Li₂CdSiO₄ in Pmn2₁ (at a temperature of 300 K) was studied in r2SCAN, where its median free path (heat carriers) equals 72 nm, its median speed (heat carriers) equals 2.6 km/s and its median lifetime (heat carriers) equals 22 ps. Within r2SCAN, reedmergnerite (NaSi₃BO₈) (at a temperature of 600 K) is found to have a median free path (heat carriers) of 6.8 nm, a median speed (heat carriers) of 3.2 km/s and a median lifetime (heat carriers) of 2.0 ps. TiTaO₄ in I4₁md (at a temperature of 300 K) was studied in r2SCAN+U, where its median free path (heat carriers) equals 54 nm, its median speed (heat carriers) equals 3.0 km/s and its median lifetime (heat carriers) equals 14 ps. Within r2SCAN, C2A in Fmmm (at a temperature of 600 K) is found to have a median free path (heat carriers) of 7.9 nm, a median speed (heat carriers) of 4.3 km/s and a median lifetime (heat carriers) of 1.6 ps.